* Al-for-Si substitution at the Σ5 (210)[001] STGB of fluorite NiSi2, one solute atom per 1.30 nm²: r2SCAN meta-GGA (remark: not checked against measurements) energy of the solute at its most stable segregation site minus that on a substitutional site in bulk NiSi2 0.04 eV